amorphous SiO2 with 4.1 OH/nm², band of the scissor of CH2 bonded to two C (mixed with the antisymmetric deformation of CH3 bonded to C; one mode per cell) at the reacting site after the step O-H* + Si(nPr)Cl3 → O-Si(nPr)Cl2* + HCl, simulation cell of 1.5 nm² by r2SCAN+rVV10 (remark: one small patch, and a learned potential made the glass; the product may have lower forms) => band composition (share of the assigned motion) 72 %
otherwise H-covered Si(001)-2×1, band of the wag of SiH2 bonded to C and Cl (one mode per cell) at the reacting site after the step SiH2Cl2(g) → SiH2Cl* + Cl* (at the two atoms of one dimer (bare Si and bare C)), 2.4 nm² cell by r2SCAN+rVV10 (remark: the product may have lower forms) => band composition (share of the assigned motion) 78 %